Simulation summary

VPt3 on diamond(001) was studied in r²SCAN with HSE06 band edges (remark: this method failed its lab check), where its Schottky barrier height for electrons equals 4.31 eV and its Schottky barrier height for holes equals 0.98 eV.
a Rh(111)/ZrSiO₄(100) (zircon structure) stack was studied in r²SCAN+rVV10 (remark: this method failed a lab check: a work of adhesion's change between two substrates), where its work of separation equals 1.08 J m⁻², its adhesion work (no more than twice the surface energy of the metal) equals 1.08 J m⁻² and its wetting angle θ equals 127 degrees.
Fm-3m LaH2(110) on P41212 SiO2(100) was studied in r²SCAN+rVV10, where its shortest interfacial contact distance equals 2.45 Å and its potential step due to the interface dipole equals -4.19 eV.
Within r²SCAN+rVV10, a film of PbS(110) [Fm3̄m] on HfSiO₄(100) [I4₁/amd] is found to have a work of separation of 0.93 J m⁻², a shortest interfacial contact distance of 2.29 Å and a potential step due to the interface dipole of -0.98 eV.
Within r²SCAN with hybrid band edges, the GaN–a-Ti₀.₇Ba₀.₃O₁.₄₆N₀.₁₆ interface (remark: a learned potential made the glass) is found to have a valence band offset (barrier for holes) of 0.322 eV.
Within r²SCAN+rVV10, monolayer WS2 on Co(10-10) is found to have an unrelaxed work of adhesion of 1.109 J m⁻², an interface distance d of 2.092 Å, a WF of the contact of 4.835 eV and a vacuum level shift on adding the 2D layer of -0.312 eV.
C49-TiSi2 on Si(001), with segregated La was studied in r²SCAN, where its energy per unit interface area equals 1.19 J m⁻².
a Ti₃Fe/a-HfSiO₄ stack was studied in r²SCAN with HSE06 band edges (remark: a learned potential made the glass; doubtful), where its Schottky barrier height for holes equals 4.967 eV.